DFT results

Fe2CoIr3 (space group Cmmm, No. 65), (3 1 1) facet | r²SCAN | surface energy 2.40 J/m^2
Ba3RuNb4O14F (space group P4bm, No. 100), (1 0 0) facet | r²SCAN | surface energy 0.97 J/m^2
Cr3TeSe2 (space group P63/mmc, No. 194), (10-12) facet | r2SCAN+rVV10 | surface energy 0.72 J/m^2
ZrNb3Fe8 (space group I-42d, No. 122), (1 0 5) facet | r²SCAN | surface energy 2.68 J/m^2